Computed values

| compound | space group | theory | volume [Å³ per atom] |
|---|---|---|---|
| CaSnMoO₆ | No. 149 | MACE-MPA-0 (machine-learned potential) | 13.9 |